Crystal	Space group	Theory	Formation energy per atom [eV/atom]
InBa₄SbO₈	Cmmm	DFT-r2SCAN	-2.56